formula & symmetry & system & theory & average nearest-neighbor distance ⟨d$_{NN}$⟩ [Å] & min. Cu–1NN distance [Å] & maximum distance from Cu to its first-shell neighbors [Å] \\
\hline
PtCu3 & C2/m & -2.25% biaxial strain in the (100) plane, other dimensions held & r²SCAN & 2.510 & 2.487 & 2.671 \\